First-principles data

* monoclinic ZrO2 (space group P21/c), Mn on Zr's site, charge +1, spin 2, about C1 symmetry, nucleus: Mn with 6 O at 1.83 to 2.05 Å, part of the defect and with the most spin: r2SCAN on HSE06 geometries (remark: not checked against measurements) CQ(⁵⁵Mn) 23.8 MHz
* GaN, Be_Ga-Mn_Ga, charge -1, spin 2, about Cs symmetry, nucleus: Mn with 4 N at 1.92 to 2.04 Å, part of the defect and with the most spin: HSE (remark: not checked against measurements) CQ(⁵⁵Mn) 77.1 MHz, asymmetry parameter of the electric-field-gradient (EFG) tensor 0.73
* c-BN, Mn_B defect, charge +2, spin 1, about Td symmetry, nucleus: Mn with 4 N at 1.73 Å, part of the defect and with the most spin: DD-PBE0 on HSE06 geometries (remark: not checked against measurements) CQ(⁵⁵Mn) 0.00 MHz